{"formula": "InGaZnO4 (amorphous, low density, 5.53 g/cm³)", "case": "O atom (neighbours Ga at 1.83 Å (which has 4 O), Zn at 1.96 Å (4 O), In at 2.06 Å (5 O)), defect-free, melt-quenched sample 4, broadened by 1 eV, energy scale aligned to the experimental peak of ZnO", "xc": "r²SCAN with a full core hole", "remark": "not checked against measurements; a learned potential made the glass", "peak cross-section of the O K-edge absorption (1st of 2 peaks) [Mb]": 0.99, "peak cross-section of the O K-edge absorption (2nd of 2 peaks) [Mb]": 0.57}